Within optB88-vdW//r2SCAN+rVV10, the reaction SiMe3(NMe2) → C5H14NSi* + H* (by C-H scission; SiMe3(NMe2) = (dimethylamino)trimethylsilane) on H-terminated Co(0001) with one H atom in every fcc hollow (supercell area of 0.84 nm²) (remark: r2SCAN+rVV10 missed its lab check on barriers) is found to have an activation energy Ea referenced to the adsorbed state of 1.96 eV and a TS energy relative to separated reactants of 1.19 eV.
Within rev-vdW-DF2//r2SCAN+rVV10, the reaction PhPO3H2 → C6H6O3P* + H* (by O-H scission, opening one of the surface's Si-O bonds; PhPO3H2 = phenylphosphonic acid) on amorphous SiO₂ surface bearing 4.1 OH groups per nm² (supercell area of 1.45 nm²) (remark: r2SCAN+rVV10 missed its lab check on barriers; one patch of a glass that a learned potential made; the slab has a lower form) is found to have an activation energy Ea referenced to the adsorbed state of 1.25 eV and a TS energy relative to separated reactants of -0.33 eV.
Within ωB97M-V//r2SCAN+rVV10, the reaction Mo(CO)6 → MoC6O6* (in which the surface's Si-N bond parts) on amorphous Si3N4 with 4.3 F and 4.3 NH per nm² (1.16 nm² cell) (remark: r2SCAN+rVV10 missed its lab check on barriers; its edge-sharing tetrahedra may be unusually reactive; one patch of a glass that a learned potential made; the slab has a lower form) is found to have an activation energy Ea referenced to the adsorbed state of 2.30 eV and a TS energy relative to separated reactants of 1.65 eV.
The reaction PH2* → PH* + H* (decomposition of an adsorbed fragment; the group's H moves to a surface Si atom that is two bonds from its site, and its P atom bonds to a surface Ge atom that is two bonds from its site) at the two atoms of one dimer (Si-PH2 and Si-H) on otherwise clean Si(001)-2×1, with one Ge atom in the nearest like top site that isn't bonded to the site (2.36 nm² cell) was studied in RPBE//r2SCAN+rVV10 (remark: r2SCAN+rVV10 missed its lab check on barriers; a bare dimer is flat rather than buckled in some state; a spin crossing wasn't calculated), where its activation barrier equals 1.01 eV.
The ligand transfer F* + BCl3 → Cl* + BFCl2, which hands Cl to a top Hf atom (originally bonded to 6 F) on HfF4(100) (1.52 nm² cell) was studied in ωB97M-V//r2SCAN+rVV10 (remark: r2SCAN+rVV10 missed its lab check on barriers), where its activation energy Ea, referenced to the adsorbed state equals 0.28 eV, its TS energy relative to separated reactants equals -0.33 eV, its activation energy of the reverse reaction, measured from the adsorbed products equals 0.33 eV and its overall activation energy with desorption included, taken as the largest climb from any state to a later one equals 0.28 eV.
The ligand transfer O* + Hhfac → O-H* + hfac*, which hands hfac to a top Ti atom (originally bonded to 5 O) on bare anatase TiO₂ (101) slab (cell area 1.55 nm²) was studied in r2SCAN+rVV10 (remark: not checked against measurements), where its activation energy Ea, referenced to the adsorbed state equals 0.04 eV, its TS energy relative to separated reactants equals -1.08 eV, its energy barrier for the back reaction equals 0.18 eV and its maximum energy climb along the reaction path, from any state to a later one equals 0.04 eV.
Within rev-vdW-DF2//r2SCAN+rVV10, the reaction iPrOH → C3H7O* + H* (by C-H scission; iPrOH = isopropanol) on pristine W(110) (supercell area of 1.13 nm²) (remark: r2SCAN+rVV10 missed its lab check on barriers; a lower path may exist) is found to have an activation energy Ea referenced to the adsorbed state of 0.67 eV and a TS energy relative to separated reactants of -0.36 eV.
Within RPBE//r2SCAN+rVV10, the reaction NH2* + H* → NH3(g) (recombinative desorption) at two neighbouring top atoms (Ga-NH2 and Ga-H) on otherwise H-covered GaN(0001), strained by −3.0% in its plane (H on three top atoms in four, 0.99 nm² cell) (remark: r2SCAN+rVV10 missed its lab check on barriers; the surface rearranged as it relaxed) is found to have an activation barrier of 1.52 eV, a reverse reaction barrier relative to the adsorbed product state of 0.46 eV and an overall reaction barrier, maximum energy rise from any state to a subsequent state, including product desorption of 2.13 eV.
The etch step HCl(g) → Cl (on 1 Ti) + H (on 1 Si and 1 Ti) (HCl breaking its H-Cl bond) on bare C54-TiSi2(001) (cell area 1.57 nm²) was studied in r2SCAN+rVV10 (remark: not checked against measurements; the surface is metastable, as it has a lower form), where its activation energy Ea, referenced to the adsorbed state equals 0.01 eV, its TS energy relative to separated reactants equals -0.53 eV and its energy barrier for the back reaction equals 1.51 eV.
Within r2SCAN+rVV10, the reaction Si-Si + NH3 → Si-NH2 + H-Si of one molecule with one Si-Si bond in amorphous Si:H at 10 at.% H concentration (cell composition H₁₂Si₁₀₈) (at one 2.45 Å bond picked for a low product, with the attacked Si bonded to 1 H and 3 Si, and the leaving Si to 4 Si at angles of 109°, 119° and 122° to the bond) (remark: barely checked against measurements; a learned potential made the glass; other bonds change too; probably about 0.2 eV too low, to judge by coupled cluster on molecules; the highest of 2 saddles; includes the molecule's move from another atom, where it may react more easily) is found to have a ΔE‡ relative to the molecule's lowest minimum beside the bond of 1.89 eV.
The reaction C2H3O2* + H2 → AcOH + H* at a full inhibitor layer of acetic acid (bound by AcOH + OH* → C2H3O2* + H2O; 5.4 per nm²) on amorphous Al₂O₃ surface bearing 7.2 OH groups per nm² (supercell area of 1.11 nm²) was studied in HSE06-D3(BJ)//r2SCAN+rVV10 (remark: r2SCAN+rVV10 missed its lab check on layers' densities and losses; one patch of a glass that a learned potential made; the reference surface relaxed to a lower form; the slab has a lower form), where its activation energy Ea referenced to the adsorbed state equals 1.36 eV, its TS energy relative to separated reactants equals 1.26 eV, its reaction energy to the adsorbed products, relative to the separated reactants equals 1.17 eV, its reaction energy from the separated reactants to the separated products equals 1.75 eV and its ΔE_des (gaseous product) equals 0.57 eV.
The reaction Cl* + H* → HCl(g) (recombinative desorption) at an atom of a step's edge and the lower terrace's nearest (Si-Cl and C-H) on H-precovered 4H-SiC(000-1) surface with bilayer steps, bare only where the reaction needs open sites (surface supercell of 2.62 nm²) was studied in RPBE//r2SCAN+rVV10 (remark: r2SCAN+rVV10 missed its lab check on barriers; the saddle may be that of another motion), where its activation barrier equals 3.79 eV, its reverse reaction barrier relative to the adsorbed product state equals 0.00 eV and its overall reaction barrier, maximum energy rise from any state to a subsequent state, including product desorption equals 3.90 eV.